DFT (r2SCAN) predicts that the (10-1) surface of Li2SiO3 [C2/m] has an ionization potential of 6.10 eV.
r2SCAN+D4 gives V2Al4O11 [P321, #150] a net moment of 0.00 μB per atom.